| compound | case | functional | remark | bare-substrate work function [eV] |
|---|---|---|---|---|
| bare (110) surface of NiAl | ordered monolayer of the phosphonic acid C10H6F17O3P (R-PO(OH)2 → RPO3* + H2, R = 1H,1H,2H,2H-perfluorodecyl), surface density 3.46 molecules per nm², 2 in each cell | optB88-vdW on rev-vdW-DF2 geometries | not checked against measurements; noisy by about 0.05 eV | 4.90 |
| bare Al(111) | ordered monolayer of the carboxylic acid C7H6O2 (R-COOH → RCOO* + ½ H2, R = phenyl), 3.63 molecules per nm², 1 per cell | rev-vdW-DF2 | not checked against measurements | 4.25 |
| bare Cu(110) substrate | ordered monolayer of the carboxylic acid C13H26O2 (R-COOH → RCOO* + ½ H2, R = dodecyl), surface density 4.46 molecules per nm², 2 in each cell | r²SCAN+rVV10 on rev-vdW-DF2 geometries | not checked against measurements | 4.56 |
| bare Ir(111) | ordered monolayer of the carboxylic acid C11H5F17O2 (R-COOH → RCOO* + ½ H2, R = 1H,1H,2H,2H-perfluorodecyl), 2.24 molecules per nm², 1 per cell | rev-vdW-DF2 | not checked against measurements | 5.79 |
| bare Co(0001) | ordered monolayer of the thiol C12H10S (R-SH → RS* + ½ H2, R = biphenyl-4-yl), 4.76 molecules per nm², 2 per cell | optB88-vdW on rev-vdW-DF2 geometries | not checked against measurements; noisy by about 0.05 eV | 5.23 |
| bare Ni(111) substrate | ordered monolayer of the sulfonic acid C6H6O3S (R-SO3H → RSO3* + ½ H2, R = phenyl), surface density 3.21 molecules per nm², 1 in each cell | optB88-vdW on rev-vdW-DF2 geometries | not checked against measurements; noisy by about 0.05 eV | 5.38 |
| bare Ta(110) | ordered monolayer of the thiol C11H24OS (R-SH → RS* + ½ H2, R = 11-hydroxyundecyl), 4.35 molecules per nm², 1 per cell | optB88-vdW on rev-vdW-DF2 geometries | not checked against measurements; noisy by about 0.05 eV | 4.99 |
| bare β-Mo<sub>2</sub>N-type tetragonal W<sub>2</sub>N(001) | ordered monolayer of the carboxylic acid C19H38O2 (R-COOH → RCOO* + ½ H2, R = octadecyl), surface density 5.46 molecules per nm², 1 in each cell | BEEF-vdW on rev-vdW-DF2 geometries | not checked against measurements | 4.18 |
| bare (100) surface of TiN | ordered monolayer of the alkyne C8H6 (R-C≡CH → RCC* + ½ H2, R = phenyl), surface density 3.2 molecules per nm², 2 in each cell | optB88-vdW on rev-vdW-DF2 geometries | not checked against measurements; noisy by about 0.05 eV | 3.19 |
| bare (110) surface of RuO<sub>2</sub> | ordered monolayer of the sulfonic acid C8H18O3S (R-SO3H → RSO3* + H*, R = octyl, H* on a surface anion), surface density 5.1 molecules per nm², 2 in each cell | r²SCAN+rVV10 on rev-vdW-DF2 geometries | not checked against measurements; r2SCAN+rVV10's magnetism here may be an artefact | 5.61 |
| bare Au(111) substrate | ordered monolayer of the thiol C6H5F9S (R-SH → RS* + ½ H2, R = 1H,1H,2H,2H-perfluorohexyl), surface density 2.75 molecules per nm², 1 in each cell | optB88-vdW on rev-vdW-DF2 geometries | not checked against measurements; noisy by about 0.05 eV; without the herringbone reconstruction | 5.49 |
| bare Pt(111) | ordered monolayer of the sulfonic acid C8H18O3S (R-SO3H → RSO3* + ½ H2, R = octyl), 5 molecules per nm², 1 per cell | optB88-vdW on rev-vdW-DF2 geometries | not checked against measurements; noisy by about 0.05 eV | 5.99 |
| clean β-Mo<sub>2</sub>N (001) surface | ordered monolayer of the carboxylic acid C13H26O2 (R-COOH → RCOO* + ½ H2, R = dodecyl), surface density 3.69 molecules per nm², 2 in each cell | BEEF-vdW on rev-vdW-DF2 geometries | not checked against measurements; r2SCAN+rVV10's magnetism here may be an artefact | 4.06 |
| bare RuAl(110) | ordered monolayer of the thiol C8H18S (R-SH → RS* + ½ H2, R = octyl), 3.19 molecules per nm², 2 per cell | optB88-vdW on rev-vdW-DF2 geometries | not checked against measurements; r2SCAN+rVV10's magnetism here may be an artefact; noisy by about 0.05 eV | 4.92 |